First-principles data

| compound | space group | theory | result |
|---|---|---|---|
| Ra2HgSn | Fm-3m, cubic | HSE06 hybrid DFT | calculated least direct gap 0.80 eV; calculated band gap with spin-orbit coupling 0.30 eV; calculated least direct gap with spin-orbit coupling 0.68 eV |
| ThCoBN | P4/nmm, tetragonal | r2SCAN meta-GGA | formation energy -1.07 eV per atom |
| Fe5CoPt2 | I4/mmm, tetragonal | r2SCAN meta-GGA | calculated band gap with spin-orbit coupling 0.00 eV |
| SrNiRhSn2 | P4/nmm, tetragonal | r2SCAN meta-GGA | volume 21.3 Å³ per atom |
| SrBiCuOSe2 | P21/m, monoclinic | r2SCAN meta-GGA | shear modulus 24.8 GPa; Young's modulus 64.0 GPa; Poisson ratio 0.29; density 6.74 g/cm³; hydrostatic bulk modulus 50.4 GPa; universal anisotropy index 0.48 |
| infinite-layer CaCuO2 | - | r2SCAN+U | volume 11.7 Å³ per atom |
| CaIr4B4 | P42/n | r2SCAN meta-GGA | calculated band gap 0.00 eV |
| La6AgAu5 | Immm | r2SCAN meta-GGA | reflectance (450 nm) 49 %; reflectance (550 nm) 69 %; reflectance (633 nm) 57 %; reflectance (650 nm) 56 % |